r2SCAN+rVV10//rev-vdW-DF2 run on conversion of the ring species cyclo[C(CH2CH3)(O)CHCHCHCH]* to cyclo[C(CH2CH3)(O)CHCCHCH]* with release of H* onto Ir(100) (remark: not checked against measurements) finished: Δ_rE for separately adsorbed species = 0.24 eV
r2SCAN+rVV10//rev-vdW-DF2 run on NH3(a) + Br(a) → NH2(a) + HBr(a) on Mo5Si3(110) (Si-terminated) (remark: not checked against measurements) finished: Δ_rE for separately adsorbed species = 1.27 eV
RPBE//rev-vdW-DF2 run on conversion of adsorbed RuCl2(CO)3 and adsorbed AlH3 into adsorbed RuCl(CO)3 and adsorbed AlH3Cl on Al/Ru-terminated RuAl(110) (remark: this method puts whole depositions too far uphill) finished: Δ_rE for separately adsorbed species = -0.42 eV
rev-vdW-DF2 run on CH3CH(CH3)CH3* → CH3CH(CH2)CH3* + H* on Al/Cu-terminated η2-CuAl(001) (axes b < c < a) (remark: not checked against measurements) finished: Δ_rE for separately adsorbed species = -0.01 eV